Simulation summary

crystal	functional	remark	result
ZnSnP2 (110) [I-42d]/AlInAs2 (112) [P-4m2] [zincblende (110)] interface, lattice match 4	HSE06	not checked against measurements	valence offset (film less substrate) -0.19 eV; conduction offset (film less substrate) 0.12 eV
Pnma LaAsTe(101) on Fd-3m C(111)	r2SCAN+rVV10 with HSE06 band edges	-	valence offset (film less substrate) 1.23 eV; conduction offset (film less substrate) -3.62 eV
Lu2O3 (100) [Ia-3]/Ba2OTe (001) [P4/nmm] interface	r2SCAN+rVV10 with HSE06 band edges	-	valence offset (film less substrate) -1.89 eV; conduction offset (film less substrate) 1.41 eV
Bi2O2Se (103) [I4/mmm]/Ba2ZnO3 (001) [C2/c] interface	r2SCAN+rVV10 with HSE06 band edges	-	valence offset (film less substrate) 1.28 eV